Computed values

## Cs₂TiBr₅I [I4mm]
r2SCAN results
directionally averaged hole effective mass (harmonic mean): 0.948 m_0

## CaZrB4 [P6/mmm]
r2SCAN results
crystal density: 4.306 g/cm^3
nearest-neighbor distance averaged over all atoms: 2.115 angstrom
cell length a: 3.199 angstrom
lattice parameter c: 7.595 angstrom
average Zr-site bond length (12 nearest neighbors): 2.537 angstrom

## Sr₂YBiO₆ [C2/m]
MACE-MPA-0 (machine-learned potential) results
heat of formation: -2.57 eV per atom

## ScZrF₆ [Fm3̄m]
HSE06 results
K0: 93 GPa